Simulation summary

| Formula | Space group | Theory | Remark | ΔH_mix relative to NaF (Fm-3m) and KF (Fm-3m) [meV per atom] |
|---|---|---|---|---|
| ordered K0.25Na0.75F | No. 221 | LDA | doubtful: it includes the strain energy of another functional's geometry | 74.80 |